Simulation summary

- KNaO [P4/nmm]: r2SCAN shifted to the HSE06 gap photon energy at which the direct absorption coefficient reaches 1 μm⁻¹ 3.95 eV, calculated absorption onset energy minus bandgap 0.12 eV, photon energy at which the direct absorption coefficient reaches 10 μm⁻¹ 4.59 eV, absorption coefficient at 589 nm from direct transitions 0.00 per μm, ideal solar cell efficiency η (thickness L = 0.5 μm, direct absorption) 0.0 %